Calculated properties

DFT-r2SCAN gives Zr6CoSb2 (space group P-62m) a colour CIELAB (L*) of 77, a colour CIELAB (a*) of -1, a colour CIELAB (b*) of 6 and a colour CIELAB (C*) of 7. r2SCAN+rVV10 gives In<sub>2</sub>SbTe (space group P4/mmm) a colour CIELAB (L*) of 83, a colour CIELAB (a*) of -3, a colour CIELAB (b*) of -1 and a colour CIELAB (C*) of 3. DFT-r2SCAN predicts that La2Ir2CuSi3 (space group Amm2) has a colour CIELAB (L*) of 74, a colour CIELAB (a*) of -1, a colour CIELAB (b*) of 6 and a colour CIELAB (C*) of 6. DFT-r2SCAN gives ZnCu<sub>4</sub>Sr<sub>2</sub>Ge<sub>3</sub> (space group P-4m2) a colour CIELAB (L*) of 81, a colour CIELAB (a*) of -1, a colour CIELAB (b*) of 12 and a colour CIELAB (C*) of 12. DFT-r2SCAN gives Ni<sub>2</sub>ErP<sub>2</sub> (space group I4/mmm) a colour CIELAB (L*) of 72, a colour CIELAB (a*) of 3, a colour CIELAB (b*) of 0.00 and a colour CIELAB (C*) of 3. DFT-r2SCAN predicts that Mg<sub>5</sub>YLa<sub>6</sub> (space group Cmmm) has a colour CIELAB (L*) of 81, a colour CIELAB (a*) of 4, a colour CIELAB (b*) of 2 and a colour CIELAB (C*) of 4. DFT-r2SCAN gives Zn<sub>6</sub>AgPd<sub>5</sub> (space group Cmmm) a colour CIELAB (L*) of 81, a colour CIELAB (a*) of 4, a colour CIELAB (b*) of 13 and a colour CIELAB (C*) of 14. DFT-r2SCAN predicts that In<sub>9</sub>Ag<sub>2</sub>Ca<sub>3</sub> (space group Immm) has a colour CIELAB (L*) of 84, a colour CIELAB (a*) of 0.00, a colour CIELAB (b*) of -1 and a colour CIELAB (C*) of 1.